LDA predicts that CdZn4SSe4 (I-4m2) (remark: doubtful: it includes the strain energy of another functional's geometry) has a formation energy per atom of -0.65 eV atom⁻¹. WC predicts that AlGa2Ti (I4/mmm) has a formation energy per atom of -0.40 eV atom⁻¹. r²SCAN gives Sc4P3Se (Pm-3m) a formation energy per atom of -1.79 eV atom⁻¹. PBEsol gives MgK2GeSe2S2 (C2) a formation energy per atom of -1.01 eV atom⁻¹.